1. trigonal CdPb2Cl6 in No. 162: r2SCAN+rVV10 density 4.721 g/cm³, mean distance to the nearest neighbour 2.713 Å, lattice constant a 7.201 Å, lattice constant c 5.792 Å, mean distance from the Cl site to its 3 nearest neighbours 2.819 Å
2. Tl4Se5Te in I4/m: MS1 density of states within about 0.2 eV of the Fermi level 0.512 states/eV per atom
3. orthorhombic CuBiBaTe3 in No. 63: WC volume 30.7 Å³ per atom
4. IrCo2GeSi2 in Amm2: MS-PBEl magnetic moment 0.21 μB per atom